Compound & Symmetry & System & observed & Method & Remark & Maximum zone-center phonon frequency (no LO-TO splitting) [cm-1] \\
\hline
L21 ScCo$_2$Sn & - & at 20 GPa & - & PBEsol & without LO-TO splitting & 311 \\
C & R-3m & +2.4% shear strain between [1-100] and [0001] & unstrained C (diamond, Fd-3m): highest zone-centre phonon = 1332 cm⁻¹ (single crystal, T2g, Raman) & LDA & doubtful: the k-mesh, or the interpolation on it, may be too coarse; without LO-TO splitting & 1607 \\
In$_5$GaAl$_2$O$_{12}$ & P1 & - & - & PBEsol & without LO-TO splitting & 690 \\
TaRh & P4/mmm & on the lattice of TaPt & - & PBEsol & without LO-TO splitting & 174 \\